Calculations on a surface Si atom (bonded to 4 O; 3.9 Å below the surface's top heavy atom) of amorphous SiO2 with 2.1 OSiMe3 and 2.1 OH per nm² with r2SCAN+rVV10 (remark: one small patch, and a learned potential made the glass; the surface is metastable, as it has a lower form) yield a shortest Si–O bond length of 1.60 Å and a max. Si-O bond distance of 1.64 Å.